formula & space group & case & method & remark & result \\
\hline
cubic In$_2$O$_3$ & - & Mg–Sn defect pair (MgIn–SnIn), charge 0, on the In site with 6 O at 2.13 to 2.23 Å and the In site with 6 O at 2.18 Å, atom: O with 1 Sn at 2.07 Å, 2 In at 2.15 to 2.23 Å and 1 Mg at 2.30 Å, 2.1 Å from the defect & r2SCAN ΔSCF & such values missed their lab check & core-level O 1s binding-energy shift (relative to the perfect crystal) 0.04 eV; initial-state part of the O 1s shift (relative to the perfect crystal) -0.09 eV; final-state (screening) part of the O 1s shift (relative to the perfect crystal) 0.13 eV \\
amorphous HfO2 with 6.7 F per nm² & - & O atom (bonded to H and C, and to Hf of the surface; donating an H bond to F) of intact adsorbed iPrOH, coverage 0.84 per nm² & HSE06 ΔSCF on r2SCAN+rVV10 geometries & not checked against measurements; one small patch, and a learned potential made the glass; the surface is metastable, as it has a lower form; a bond of the surface opens & core-level O 1s binding-energy shift (relative to O bonded to H and C in gaseous iPrOH) 0.58 eV \\
bare In0.5Ga0.5As(110) & - & O atom (bonded to C, and to Ga of the surface; accepting an H bond from O) of intact adsorbed acetylacetone (enol), coverage 0.69 per nm² & PBEsol ΔSCF on r2SCAN+rVV10 geometries & not checked against measurements; the alloy is an ordered stand-in; less sure, as electrons probably drifted into a level that the hole pulls down & core-level O 1s binding-energy shift (relative to O bonded to C in gaseous Hacac) 0.08 eV \\
amorphous Al2O3 between TaN(001) electrodes & - & O atom (bonded to 4 Al at 1.78 to 2.16 Å; 5.2 Å into the amorphous Al2O3 from the electrode's outer plane) in a stack & LAK ΔSCF on r2SCAN geometries & atoms' shifts narrowly missed their lab check; one small model of the interface; the stack has a lower, rebuilt form; the shift's zero is unsure by a few tenths of an eV & core-level O 1s binding-energy shift (relative to the mean line 3 to 5.5 Å from the metal in the amorphous Al2O3) 0.56 eV \\
Si(001)/SiO$_2$/Hf$_{0.5}$Zr$_{0.5}$O$_2$ stack & - & O atom (bonded to 1 Si at 1.65 Å, 1 Hf at 2.14 Å and 1 Zr at 2.25 Å; 2.8 Å from the defect's centre; 0.8 Å into the amorphous SiO2 from the SiO2/Hf0.5Zr0.5O2 interface nearest the channel's lower face) at an O vacancy (charge 0; 0.1 Å into the amorphous SiO2 from the SiO2/Hf0.5Zr0.5O2 interface nearest the channel's lower face) in a stack & r2SCAN ΔSCF on HSE06 geometries & atoms' shifts narrowly missed their lab check; one small model of the interface & core-level O 1s binding-energy shift (relative to the same atom without the defect) 0.02 eV \\
amorphous In-Ga-O with In:Ga = 2:1 & - & O atom (of a hydroxyl; neighbours In at 2.13 Å (which has 5 O), In at 2.14 Å (6 O); H at 0.977 Å; 0.98 Å from the defect) at interstitial H (charge +1; as a hydroxyl; nearest metals In at 2.6 Å, In at 2.8 Å, In at 2.8 Å, Ga at 3.3 Å and In at 3.6 Å) & HSE06 ΔSCF on r2SCAN geometries & a learned potential made the glass; without the cell's charged background, about 0.2 eV higher per unit of positive charge & core-level O 1s binding-energy shift (relative to its element's mean in the defect-free film) 1.17 eV \\
amorphous Ga-Zn oxide (Ga:Zn = 1:5) & - & O atom (neighbours Zn at 1.92 Å (which has 3 O), Zn at 1.92 Å (5 O), Zn at 1.95 Å (4 O), Zn at 1.96 Å (3 O); 2.53 Å from the defect) at an O vacancy holding one H (charge -1; as H on metal; the missing O was bonded to 4 Zn; nearest metals Zn at 1.6 Å, Zn at 1.7 Å, Zn at 1.7 Å, Zn at 2.2 Å and Zn at 3.5 Å) & LAK ΔSCF on r2SCAN geometries & not checked against measurements; a learned potential made the glass; metals trap two of the electrons, and in HSE06 such forms are almost never as stable as charge +1; without the cell's charged background, about 0.2 eV higher per unit of positive charge & core-level O 1s binding-energy shift (relative to its element's mean in the defect-free film) -0.43 eV \\
amorphous 5:1:6 indium-gallium-zinc oxide & - & O atom (of a hydroxyl; neighbours Zn at 1.98 Å (which has 4 O), Zn at 2.15 Å (4 O), In at 2.16 Å (5 O); H at 0.979 Å; 0.98 Å from the defect) at interstitial H (charge -1; as a hydroxyl; nearest metals Zn at 2.3 Å, Zn at 2.4 Å, Zn at 2.5 Å, In at 2.9 Å and Zn at 2.9 Å) & r2SCAN ΔSCF & a learned potential made the glass; it may ionize in a larger cell; metals trap two of the electrons, and in HSE06 such forms are almost never as stable as charge +1; includes a lasting rearrangement of the glass; without the cell's charged background, about 0.2 eV higher per unit of positive charge & core-level O 1s binding-energy shift (relative to its element's mean in the defect-free film) 1.20 eV \\
alpha-Al$_2$O$_3$ & R$\bar{3}$c & Si–O defect pair (Si$_\text{Al}$–O$_\text{i}$), charge -3, atom: O with 4 Al at 1.77 to 2.02 Å and 3 O at 2.15 to 2.30 Å, part of the defect & HSE06 ΔSCF on r2SCAN geometries & such values missed their lab check & core-level O 1s binding-energy shift (relative to the perfect crystal) -2.52 eV \\
GaN(10$\bar{1}$0) with one NH$_2$ adsorbed at each top-layer Ga site and one H at each top-layer N site & - & O atom (bonded to N and Ga of the surface; accepting an H bond from N) of reacted atomic O (turned into H2NO (with NH2 from the slab, on Ga)), θ = 1.01 nm⁻² & HSE06 ΔSCF on r2SCAN+rVV10 geometries & not checked against measurements; other products may be lower & core-level O 1s binding-energy shift (relative to O bonded to 2 H in gaseous H2O) -4.16 eV \\
a-Al$_2$O$_3$ on bixbyite-type In$_2$O$_3$(001) & - & O atom (bonded to 1 H at 0.98 Å, 1 Fe at 2.18 Å and 2 In at 2.32 to 2.37 Å; bonded to the added H and Fe; 4.5 Å into the bixbyite In2O3 from the interface) at Fe on In's site with added H (charge +1; spin moment 5 μB; 3.8 Å into the bixbyite In2O3 from the interface) in a stack & r2SCAN ΔSCF on HSE06 geometries & atoms' shifts narrowly missed their lab check; one small model of the interface; the mean of any spin-split line & core-level O 1s binding-energy shift (relative to the mean line inside the bixbyite In2O3 without the defect) 1.91 eV \\
amorphous Al2O3 on amorphous InGaZn4O7 & - & O atom (bonded to 2 Al at 1.78 to 1.92 Å and 2 Zn at 2.02 to 2.15 Å; 2.7 Å from the defect's centre; 0.2 Å into the amorphous Al2O3 from the interface) at an O vacancy with added F (charge +1; 2.1 Å into the amorphous Al2O3 from the interface) in a stack & PBEsol ΔSCF on HSE06 geometries & atoms' shifts narrowly missed their lab check; one small model of the interface & core-level O 1s binding-energy shift (relative to the mean line inside the amorphous Al2O3 without the defect) 0.25 eV; initial-state part of the O 1s shift (relative to the mean line inside the amorphous Al2O3 without the defect) 0.78 eV; final-state (screening) part of the O 1s shift (relative to the mean line inside the amorphous Al2O3 without the defect) -0.53 eV \\